Computed values

r2SCAN+rVV10 run on La(111) on Ta2C(01−12) (anti-CdI2 structure) finished: work of separation = 3.00 J/m², adhesion work (no more than twice the surface energy of the metal) = 1.70 J/m², Young's contact angle = 0 degrees, equilibrium interfacial distance d_0 = 2.18 angstrom
r2SCAN+rVV10 with dielectric-dependent hybrid r2SCAN band edges run on cubic CdS(110)/cubic AlAs(110) finished: VBO (CdS relative to AlAs) = -1.22 eV
r2SCAN+rVV10 with HSE06 band edges run on Rh(111) on ZrSiO4(101) (zircon structure) finished: φ_Bn = 3.50 eV
r2SCAN+rVV10 with HSE06 band edges run on Pbcn CaB2O4(001) on F-43m InP(110) finished: VBO (CaB₂O₄ relative to InP) = -2.50 eV, CBO (CaB₂O₄ relative to InP) = 3.34 eV
HSE06 + spin-orbit coupling run on interface of GaP₀.₄₃₇₅As₀.₅₆₂₅ with Ga₀.₆₂₅Al₀.₃₇₅P on GaP(001) finished: CBO (Ga0.625Al0.375P relative to GaP0.4375As0.5625) = -0.211 eV, VBO (GaP0.4375As0.5625 relative to Ga0.625Al0.375P) = 0.662 eV, calculated energy gap of GaP0.4375As0.5625 = 1.764 eV, calculated energy gap of Ga0.625Al0.375P = 2.215 eV
DFT-r2SCAN run on largely disordered PtSc/amorphous HfO₂ stack (remark: a learned potential made the glass) finished: Φ_m,vac (separated metal slab) = 3.206 eV, work of separation W_sep without relaxation = 4.202 J/m²
DFT-r2SCAN run on AlGaAs₂(110) contacted by Sc₃CoC₄ finished: interfacial energy per unit area (γ_int) = 0.28 J/m²
r2SCAN with hybrid band edges run on amorphous Si₀.₆Sc₀.₄O₁.₈ on 4H-SiC (remark: a learned potential made the glass) finished: valence-edge offset (hole barrier) = 2.699 eV
r2SCAN+rVV10 run on Heusler Co₂MnSn(110) deposited on cubic ZnAl₂O₄(110) (remark: this method failed a lab check: work of separation) finished: work of separation = 1.45 J/m²
DFT-r2SCAN run on crystalline V3Nb on amorphous Al2O3 (remark: a learned potential made the glass) finished: Φ_m,vac (separated metal slab) = 4.540 eV, work of separation W_sep without relaxation = 3.682 J/m²
r2SCAN+rVV10 run on C15 YNi₂(110) deposited on hexagonal LiPd(101̄0) finished: work of separation = 3.46 J/m², closest atomic contact across the interface = 2.41 angstrom, ΔΦ (YNi₂ relative to LiPd) = -0.44 eV
DFT-r2SCAN run on Hf in Cu at 600 K finished: ΔG_seg (bulk → GB) = -0.857 eV, grain boundary segregation energy for the lowest-energy site = -1.052 eV, ΔV per solute atom = 10.767 Å³
r2SCAN with HSE06 band edges run on Pd₃Y/amorphous SiO₂ stack (remark: a learned potential made the glass; doubtful) finished: φ_Bp = 5.129 eV
a dielectric-dependent hybrid + spin-orbit coupling run on interface of LaSc₀.₂₅Al₀.₇₅O₃ with LaGaO₃ on LaGaO₃(001) (remark: this method failed a lab check: barrier for electrons) finished: CBO (LaGaO3 relative to LaSc0.25Al0.75O3) = -0.360 eV
r2SCAN+rVV10 with HSE06 band edges run on cubic C(110)/cubic TiPtGe(110) finished: VBO (C relative to TiPtGe) = -0.01 eV, CBO (C relative to TiPtGe) = 3.79 eV
r2SCAN+rVV10 with HSE06 band edges run on triclinic In₄Sn₃O₁₂(011̄)/hexagonal MoTe₂(0001) finished: VBO (In₄Sn₃O₁₂ relative to MoTe₂) = -2.53 eV, CBO (In₄Sn₃O₁₂ relative to MoTe₂) = -0.95 eV
r2SCAN+rVV10 run on P-4m2 AlInP2(100) [zincblende (110)] on F-43m CdS(110) finished: work of separation = 1.70 J/m², minimum atom–atom separation across the interface = 2.32 angstrom, interface dipole = 0.18 eV
DFT-r2SCAN run on Ti3Cu4 on ZnS(001) finished: interfacial energy per unit area (γ_int) = -0.79 J/m²
DFT-r2SCAN run on AlGaN₂(0001) contacted by TiPt₃ finished: interfacial energy per unit area (γ_int) = 1.13 J/m²
r2SCAN+rVV10 with HSE06 band edges run on cubic CsF(100)/orthorhombic Sr₃Sn₂O₇(100) finished: VBO (CsF relative to Sr₃Sn₂O₇) = -2.65 eV, CBO (CsF relative to Sr₃Sn₂O₇) = 0.56 eV
DFT-r2SCAN run on β-Ga₂O₃(001) contacted by WNi₄ finished: interfacial energy per unit area (γ_int) = 2.16 J/m²
r2SCAN+rVV10 with HSE06 band edges run on corundum-structured Al₂O₃(112̄0)–CoAl(110) interface finished: φ_Bn = 3.41 eV
r2SCAN+rVV10 with HSE06 band edges run on Immm V3B4(110) on F-43m CdTe(100) (remark: this method failed a lab check: a barrier's change between two metals on one substrate) finished: φ_Bn = 0.28 eV, φ_Bp = 1.01 eV
r2SCAN with hybrid band edges run on amorphous Ta₀.₇Dy₀.₃O₂.₂ on 4H-SiC (remark: a learned potential made the glass; this method failed a lab check: barrier for electrons; 4f levels left out) finished: conduction-edge offset (Ta₀.₇Dy₀.₃O₂.₂ relative to 4H-SiC) = 0.394 eV